{"compound": "LaYCu4Si4", "space_group": "Cmmm", "method": "rev-vdW-DF2", "remark": "doubtful: it includes the strain energy of another functional's geometry", "ΔH_mix relative to YCu₂Si₂ (I4/mmm) and LaCu₂Si₂ (I4/mmm) [meV atom⁻¹]": 9.390}